{"compound": "CoAl6", "space_group": "Cmcm", "system": "(112) surface, no spin", "method": "r²SCAN+rVV10", "remark": "perhaps lowered by a distortion", "E_surf [J m⁻²]": 1.2}
{"compound": "perovskite MnYO3", "system": "(121) facet", "method": "r2SCAN meta-GGA", "E_surf [J m⁻²]": 1.3}
{"compound": "NaSc3Se4", "space_group": "R-3m", "system": "(0001) surface", "method": "r2SCAN meta-GGA", "E_surf [J m⁻²]": 0.6}
{"compound": "CuBaO2", "space_group": "Cmcm", "system": "(010) facet", "method": "r2SCAN meta-GGA", "E_surf [J m⁻²]": 0.5}
{"compound": "hexagonal GeSb4Te7", "space_group": "P-3m1", "system": "(10-12) surface", "method": "r²SCAN+D4", "E_surf [J m⁻²]": 0.4}
{"compound": "CaLaGa3S7", "space_group": "Cmm2", "system": "(331) surface", "method": "r²SCAN+rVV10", "E_surf [J m⁻²]": 0.7}
{"compound": "Rh8TmCa3", "space_group": "R3m", "system": "(10-11) facet", "method": "r2SCAN meta-GGA", "E_surf [J m⁻²]": 1.7}
{"compound": "Nb3B3C", "space_group": "Cmcm", "system": "(010) facet", "method": "r²SCAN+rVV10", "E_surf [J m⁻²]": 2.6}
{"compound": "NiMgGe2O6", "space_group": "R3", "system": "(0001) facet", "method": "r2SCAN meta-GGA", "E_surf [J m⁻²]": 1.1}
{"compound": "GaMg2SbN4", "space_group": "Pc", "system": "(110) facet", "method": "r2SCAN meta-GGA", "remark": "may be polar", "E_surf [J m⁻²]": 1.6}
{"compound": "Al4Mo3Si2", "space_group": "C2", "system": "(10-2) facet", "method": "r2SCAN meta-GGA", "E_surf [J m⁻²]": 2.1}
{"compound": "LuMgAg", "space_group": "P-62m", "system": "(20-21) surface", "method": "r2SCAN meta-GGA", "E_surf [J m⁻²]": 1.1}
{"compound": "SiTe", "space_group": "Pnma", "system": "(101) facet", "method": "r2SCAN meta-GGA", "E_surf [J m⁻²]": 0.0}
{"compound": "Th4SiBi3", "space_group": "P2/c", "system": "(121) facet", "method": "r²SCAN+rVV10", "E_surf [J m⁻²]": 0.9}
{"compound": "PaN", "space_group": "Fm-3m", "system": "(111) facet", "method": "r²SCAN+rVV10", "E_surf [J m⁻²]": 2.6}
{"compound": "rhombohedral perovskite AlLaO3", "system": "(01-18) facet", "method": "r2SCAN meta-GGA", "E_surf [J m⁻²]": 1.6}